Computed values

Crystal, Space group, Case, Theory, Remark, Result
Ga₄Al₂P₃As₃, "P4̄m2, tetragonal", "substitutional Si on the Ga site (Si_{Ga}) (site 1 of 2), on 1 of 16 sublattice sites", LDA, doubtful: it includes the strain energy of another functional's geometry, substitutional energy 1.29 eV
Ta2NbSi3C6, P3m1, -, rev-vdW-DF2, -, density of states N(E) averaged over approximately E_F ± 0.4 eV 0.215 states/eV per atom
Cu₁₄ZnIn, "P4/mmm, tetragonal", "neutral missing Cu atom (V_{Cu}) (site 5 of 5), supercell of 32 atoms", PBEsol, -, density of states N(E) averaged over approximately E_F ± 0.4 eV 0.304 states/eV per atom
Ca₅MgTe₅S, "Cm, monoclinic", -, HSE06, -, hole conductivity effective mass (directional harmonic mean) 0.413 m_0